Calculated properties

Task: estimate the LAK on r²SCAN geometries result for an H atom (neighbours Ga at 1.61 Å (which has 3 O), In at 1.96 Å (4 O); nearest O at 2.59 and 2.63 Å) at an O vacancy holding one H (charge 0; as H on metal; the missing O was bonded to 1 In and 2 Ga; nearest metals Ga at 1.6 Å, In at 2.1 Å, Ga at 2.4 Å, In at 3.5 Å and Zn at 3.5 Å) in underdense amorphous InGaZnO4 of density 5.53 g/cm³ (remark: not checked against measurements; a learned potential made the glass; this form is never the stable one in HSE06).
Answer: isotropic ¹H hyperfine coupling 4.4 MHz, principal ¹H hyperfine value (smallest in size) 3.0 MHz, principal ¹H hyperfine value (middle in size) 3.8 MHz and principal ¹H hyperfine value (largest in size) 6.3 MHz

Task: estimate the HSE06 on r²SCAN geometries result for an H atom (neighbours In at 2.03 Å (which has 5 O), In at 2.12 Å (5 O); nearest O at 2.20 and 2.54 Å) with the most spin in its sphere at interstitial H (charge 0; as H on metal; nearest metals In at 2.0 Å, In at 2.1 Å, Zn at 3.1 Å, In at 3.2 Å and In at 3.5 Å) in a-InZnO (In:Zn = 5:1) (remark: a learned potential made the glass; the structure isn't a minimum in HSE06; this form is never the stable one in HSE06).
Answer: isotropic ¹H hyperfine coupling 916 MHz, principal ¹H hyperfine value (smallest in size) 913 MHz, principal ¹H hyperfine value (middle in size) 915 MHz and principal ¹H hyperfine value (largest in size) 918 MHz

Task: estimate the r2SCAN meta-GGA result for an H atom (neighbours Zn at 1.63 Å (which has 3 O), Ga at 1.83 Å (4 O); nearest O at 2.42 and 2.43 Å) at an O vacancy holding one H (charge 0; as H on metal; the missing O was bonded to 2 Ga and 2 Zn; nearest metals Zn at 1.4 Å, Ga at 1.9 Å, Ga at 2.3 Å, Zn at 2.6 Å and Zn at 3.0 Å) in amorphous In-Ga-Zn-O (In:Ga:Zn = 1:1:4) (remark: not checked against measurements; a learned potential made the glass; this form is never the stable one in HSE06).
Answer: isotropic ¹H hyperfine coupling 124 MHz, principal ¹H hyperfine value (smallest in size) 120 MHz, principal ¹H hyperfine value (middle in size) 123 MHz and principal ¹H hyperfine value (largest in size) 128 MHz

Task: estimate the LAK on r²SCAN geometries result for an H atom (neighbours Zn at 1.59 Å (which has 3 O), Zn at 1.73 Å (4 O), Ga at 2.13 Å (3 O); nearest O at 2.43 and 2.59 Å) at an O vacancy holding one H (charge 0; as H on metal; the missing O was bonded to 1 Ga and 2 Zn; nearest metals Ga at 1.7 Å, Zn at 1.8 Å, Zn at 2.2 Å, Zn at 2.6 Å and Ga at 3.2 Å) in amorphous In-Ga-Zn oxide (In:Ga:Zn = 1:3:6) (remark: not checked against measurements; a learned potential made the glass; this form is never the stable one in HSE06).
Answer: isotropic ¹H hyperfine coupling 203 MHz, principal ¹H hyperfine value (smallest in size) 199 MHz, principal ¹H hyperfine value (middle in size) 201 MHz and principal ¹H hyperfine value (largest in size) 210 MHz